[LDA] α-Ta2C (P-3m1), (10-10) surface, 5.4 Å film (remark: doubtful: it includes the strain energy of another functional's geometry): surface energy σ = 4.12 J/m²
[r²SCAN] rock-salt HfN (Fm-3m): formation energy = -1.99 eV/atom [measured: formation enthalpy -373.6 kJ/mol, or -1.936 eV/atom (cubic, 298 K)]
[HSE06] GeO2 (Pa-3), neutral O interstitial, 24-atom cell: calculated max. energy gap near E_F = 2.567 eV, calculated ε(lowest unoccupied) − ε(highest occupied) = 2.567 eV [measured: undoped GeO2 (rutile, P42/mnm): band gap 4.68 eV]
[PBE] PtNiSn2 (Pnnm), (010) surface, 3.5 Å film: DOS within ~0.2 eV of E_F = 0.748 states/eV per atom
[PBEsol] GaLiCs₂H₄F₂ (#12): volume = 15.8 A^3/atom
[PBE] Ti3CN2 (P-3m1), neutral C-on-N antisite, 24-atom cell: average outward relaxation of the first-neighbor shell around the defect = -0.010 angstrom, maximum displacement of a host atom from its unrelaxed position = 0.016 angstrom
[rev-vdW-DF2] α-MgH₂, (001)-oriented surface, 15.0 Å thin film: calculated minimum direct band gap = 3.900 eV
[rev-vdW-DF2] diamond (C), (111)-oriented surface, 4.1 Å slab, dangling bonds saturated with H: surface formation energy with respect to the bulk and H₂ molecules = -0.543 J/m²
[optB88-vdW] PdNiCo₂Fe₄ (#51): DOS within ~0.4 eV of E_F = 1.117 states/eV per atom, degree of spin polarisation around E_F = -36.46 %, largest local spin magnetic moment μ_spin = 2.652 μ_B
[MACE-MPA-0 (machine-learned potential)] AlCoMnSi (#216), (110)-oriented surface, 7.9 Å thin film: surface energy σ = 1.55 J/m²
[SevenNet-0 (machine-learned potential)] WNbS₂Te₂ (#187), Ga_W center, 1 out of 4 (remark: doubtful: it includes the strain energy of another functional's geometry): substitution energy = 0.73 eV
[SevenNet-l3i5 (machine-learned potential)] W4Mo (C2/m), Mn substituting for W (next to 8 W), 1 in 28: substitution energy = 0.64 eV